| Crystal | Space group | System | Functional | Volume [Å³/atom] |
|---|---|---|---|---|
| rhombohedral Ga<sub>7</sub>P<sub>2</sub>As<sub>2</sub>Sb<sub>3</sub> | R3m | - | PET-OMat-S (machine-learned potential) | 25.6 |
| rhombohedral InGaZnO<sub>4</sub> (IGZO) | R3m | -1.5% uniaxial strain along [11-20] | r²SCAN | 11.6 |